Calculated properties

Ga vacancy near the interface of Al2O3 on GaN(0001), GaN side of interface 1, the Ga-face (0001) of GaN facing Al<sub>2</sub>O<sub>3</sub>, 6.1 Å in, 4 N neighbours; HSE06 (remark: one site in one model; this method missed its lab check); isotropic N-14 hyperfine coupling of the atom with the most spin (charge state 0): 12.5 MHz
an isolated pair of neutral Kr and Tc atoms, lowest electronic state found, relative to the separate atoms; scalar-relativistic LDA (remark: not checked against measurements); interaction energy (0.3 Å apart): 9555.7 eV; interaction energy (0.35 Å apart): 6385.7 eV; interaction energy (0.4 Å apart): 4491.2 eV; interaction energy (0.45 Å apart): 3243.2 eV; interaction energy (0.5 Å apart): 2311.5 eV; interaction energy (0.6 Å apart): 1255.6 eV
the reaction IrF6(g) + 3/4 Si2H6(g) → Ir(s) + 3/2 SiF4(g) + 9/4 H2(g); optB88-vdW//rev-vdW-DF2 (remark: this method missed its lab check, putting depositions too far uphill); electronic reaction energy: -13.73 eV; reaction free energy with each gas at 1 bar (200 °C): -14.77 eV; reaction free energy with each gas at 1 bar (300 °C): -14.97 eV; reaction free energy with each gas at 1 bar (400 °C): -15.17 eV
CH3C(C)N adsorbed on Al-terminated Al3Ta(110); r²SCAN+rVV10//rev-vdW-DF2 (remark: the same calculation in rev-vdW-DF2 missed its lab check); formation energy (against CH4(g), NH3(g) and H2(g)): 3.45 eV
aqueous-phase B–O hydrolysis of the borosilicate glass model B(OH)<sub>2</sub>–OSi(OH)<sub>3</sub> with H<sub>3</sub>O⁺ as the acid, no further explicit waters, etchant at 1 mol/L, associative path; ωB97M-V/SMD//B3LYP-D4 (remark: this method missed its lab check; with so few waters the separated reactants lie too high, so the etchant seems too reactive); Gibbs energy of the reactant complex relative to the separated reactants (25 °C): -8.5 kJ/mol; Gibbs energy of the first transition state relative to the separated reactants (B-O forms, 25 °C): 67.9 kJ/mol; Gibbs energy of the intermediate relative to the separated reactants (adduct, 25 °C): 51.8 kJ/mol; Gibbs energy of the product complex relative to the separated reactants (25 °C): 17.1 kJ/mol
a-Si<sub>3</sub>N<sub>4</sub> surface bearing 4.3 NH<sub>2</sub> groups and 4.3 NH groups per nm², reaction Mo(CO)6 → MoC6O6(NH2)* (in which the surface's Si-N bond parts, with what it took from the surface in brackets) at a full inhibitor layer of methanesulfonic acid (bound by MeSO3H + NH2* → CH3SO3* + NH3; 3.4 per nm²), less one molecule per cell,, 10 Pa gas pressure, 1.16 nm² cell; transition-state theory on HSE06-D3(BJ)//r²SCAN+rVV10 (remark: not checked against measurements; its edge-sharing tetrahedra may be unusually reactive; one patch of a glass that a learned potential made; the product can fall back, so it assumes a further step that takes 1 s; the slab has a lower form; with estimated vibrations); log10 of the net rate per site in s⁻¹, ignoring competing reactions (150 °C): -16.5; log10 of the net rate per site in s⁻¹, ignoring competing reactions (250 °C): -15.1; log10 of the net rate per site in s⁻¹, ignoring competing reactions (350 °C): -14.8
gas-phase reaction SiF3(OMe) → SiF2(OMe) + F; ωB97M-V//PBE0-D3(BJ); bond dissociation enthalpy at 298 K: 683.9 kJ/mol; Gibbs energy of reaction at 298 K and 1 bar: 638 kJ/mol; Gibbs energy of reaction at 500 K and 1 bar: 607 kJ/mol; Gibbs energy of reaction at 700 K and 1 bar: 576 kJ/mol
isolated Pd adatom on Pt(110); transition-state theory on RPBE with PBEsol's prefactor (remark: the same calculation in r2SCAN+rVV10 missed its lab check on barriers; the prefactor is assumed, and may be tenfold off); rate per path of exchange with a surface atom (25 °C): 0.061 s⁻¹; rate per path of exchange with a surface atom (100 °C): 33 s⁻¹; rate per path of exchange with a surface atom (250 °C): 44000 s⁻¹; rate per path of exchange with a surface atom (400 °C): 2.3e+06 s⁻¹
cubic BAs in F-43m, Mo on B's site, charge +1, 2 unpaired electrons, no free-carrier scattering, 1e20 defects/cm³; r²SCAN + T-matrix and Boltzmann transport (remark: this method missed its lab check on dopants that give free carriers; leaves out scattering by the defect's spin or reorientation); mean phonon-defect scattering rate from the force-constant change alone (1.5 THz): 0.79 ns⁻¹; mean phonon-defect scattering rate from the force-constant change alone (2 THz): 3.0 ns⁻¹; mean phonon-defect scattering rate from the force-constant change alone (3 THz): 48 ns⁻¹; mean phonon-defect scattering rate from the force-constant change alone (4 THz): 140 ns⁻¹; mean phonon-defect scattering rate from the force-constant change alone (6 THz): 79 ns⁻¹; mean phonon-defect scattering rate from the force-constant change alone (8 THz): 46 ns⁻¹
Ga-substituted Al<sub>0.67</sub>Sc<sub>0.33</sub>N in the zinc blende structure, with a Ga cation site fraction of 50%, fully relaxed, single Ga<sub>24</sub>Sc<sub>16</sub>Al<sub>8</sub>N<sub>48</sub> SQS; r²SCAN+rVV10; volume per cation site: 24.23 Å³
bare Mo(110) surface, reaction HfCpCl3 → Hf(C5H5)Cl2* + Cl* (HfCpCl3 = trichloro(cyclopentadienyl)hafnium), 1.12 nm² supercell; optB88-vdW//r²SCAN+rVV10 (remark: not checked against measurements); reaction energy (from the separated reactants to the adsorbed products): -3.06 eV
a-InGaZnO<sub>4</sub> at a low density of 5.24 g/cm³, O atom (bonded to 2 In and 1 Ga; 2.79 Å from the defect) at an O vacancy holding two H (charge +2; as one H on metal and a hydroxyl; the missing O was bonded to 2 Ga and 2 Zn; nearest metals Ga at 1.8 Å, Ga at 1.9 Å, Zn at 2.6 Å, Zn at 3.4 Å and Zn at 3.6 Å); HSE06 on r²SCAN geometries (remark: such values missed their lab check; a learned potential made the glass; includes a lasting rearrangement of the glass); quadrupole coupling C_Q of ¹⁷O: 5.08 MHz